MACE-MPA-0 (machine-learned potential) gives hexagonal MgRbBO3 (space group No. 194) an E_form of -2.4 eV atom⁻¹.
GGA-PBEsol predicts that trigonal Al2LaGe2 (space group No. 164) has an E_form of -0.5 eV atom⁻¹.
MACE-MPA-0 (machine-learned potential) gives tetragonal Pb2SSe (space group No. 129) (initial space group: Pmn21) (remark: doubtful: it includes the strain energy of another functional's geometry) an E_form of -0.6 eV atom⁻¹.
PET-OMAD-S (machine-learned potential) predicts that rhombohedral AlInAsSb (space group No. 160) has an E_form of -0.1 eV atom⁻¹.
PBE+D3(BJ) predicts that Ga4TeSe2S (space group P3m1) has an E_form of -0.5 eV atom⁻¹.
PET-OMat-S (machine-learned potential) gives WPtSe4 (space group P2/m) (remark: doubtful: it includes the strain energy of another functional's geometry) an E_form of -0.2 eV atom⁻¹.
r²SCAN predicts that SnO2 (space group C2/c) (remark: doubtful: it includes the strain energy of another functional's geometry) has an E_form of -1.5 eV atom⁻¹. Experimentally, SnO2 (P42/mnm) has a formation enthalpy of -577.6 kJ/mol (298 K).
GGA-PBEsol gives Na2MnN2 (space group P-3m1) an E_form of -0.1 eV atom⁻¹.
GGA-PBE predicts that tetragonal Al2Mn6Y3 (space group No. 121) has an E_form of -0.1 eV atom⁻¹.
GGA-PBEsol gives rhombohedral AlGaLa2O6 (space group No. 148) an E_form of -3.1 eV atom⁻¹.
rev-vdW-DF2 predicts that rhombohedral Cd4SnSTe4 (space group No. 160) has an E_form of -0.3 eV atom⁻¹.
LDA gives monoclinic Cu5Mg3O8 (space group No. 6) an E_form of -1.5 eV atom⁻¹.
SCAN gives antiferrodistortive TiSrO3 (remark: doubtful: it includes the strain energy of another functional's geometry) an E_form of -3.5 eV atom⁻¹. In experiments on TiSrO3 (Pm-3m), the formation enthalpy is -3.477 eV/atom (298 K).
r²SCAN predicts that trigonal In4PAs2Sb (space group No. 156) (ordered P3m1 structure with 30% unlike-atom pairs) has an E_form of -0.3 eV atom⁻¹.
LDA gives trigonal WHfS3Se (space group No. 156) an E_form of -1.1 eV atom⁻¹.
LDA predicts that orthorhombic Au2RbCsO4 (space group No. 38) (remark: doubtful: it relaxed to a cell whose proportions differ from the given one's by over 8%) has an E_form of -1.1 eV atom⁻¹.
LDA predicts that monoclinic GeC3O8 (space group No. 5) (remark: doubtful: it includes the strain energy of another functional's geometry) has an E_form of -1.4 eV atom⁻¹.
AM05 predicts that tetragonal Ga4Zn (space group No. 125) has an E_form of 0.0 eV atom⁻¹.
GGA-PBE predicts that zinc-blende AlN has an E_form of -1.4 eV atom⁻¹. As measured, AlN (P63mc) has a formation enthalpy of -76.5 kcal/mol (298 K).
PBE+rVV10L predicts that monoclinic LiAuTe4 (space group No. 13) (remark: doubtful: it includes the strain energy of another functional's geometry) has an E_form of -0.2 eV atom⁻¹.
PET-OMat-S (machine-learned potential) gives hexagonal Zr3HfN4 (space group No. 187) an E_form of -1.8 eV atom⁻¹.
LAK predicts that monoclinic V3HfO8 (space group No. 6) (remark: doubtful: it includes the strain energy of another functional's geometry) has an E_form of -2.9 eV atom⁻¹.
r²SCAN gives orthorhombic PtCoB (space group No. 69) (remark: doubtful: it includes the strain energy of another functional's geometry) an E_form of 0.0 eV atom⁻¹.
GGA-PBE gives Cs4SnPBr3 (space group P-6m2) an E_form of -1.2 eV atom⁻¹.
revPBE gives ScGaN2 (space group Fd-3m) (remark: doubtful: it includes the strain energy of another functional's geometry) an E_form of -0.9 eV atom⁻¹.
MACE-MPA-0 (machine-learned potential) predicts that cubic HfRbCsI6 (space group No. 216) has an E_form of -1.4 eV atom⁻¹.
GGA-PBEsol predicts that KGaSe2 (space group I-42d) has an E_form of -0.9 eV atom⁻¹.
optB88-vdW predicts that Ce2SnO6 (space group P-3m1) (remark: doubtful: it includes the strain energy of another functional's geometry) has an E_form of -3.0 eV atom⁻¹.
PET-OMAD-S (machine-learned potential) gives monoclinic GaIn2Sc3N6 (space group No. 12) an E_form of -0.9 eV atom⁻¹.
GGA-PBE predicts that KLiNb2O6 (space group R3m) (R3m order with 70% unlike pairs) has an E_form of -2.3 eV atom⁻¹.
LDA predicts that trigonal SnSSe (space group No. 156) (ordered P3m1 structure with 10% unlike-atom pairs) (remark: doubtful: it includes the strain energy of another functional's geometry) has an E_form of -0.4 eV atom⁻¹.
PET-OMat-S (machine-learned potential) predicts that In2GaAlN4 (space group Aem2) has an E_form of -0.4 eV atom⁻¹.